DFT results

Formula & System & Method & Remark & H-H bond length within the adsorbate [Å] \\
\hline
H₂ adsorbed on the N-precovered (9.6 nm⁻²), Si-terminated (112) surface of tetragonal WSi₂ & 1.24 nm² surface supercell & rev-vdW-DF2 & the surface itself rearranges; the layer rearranges into a lower form than its reference; may include a further rebuilding of the surface & 0.75 \\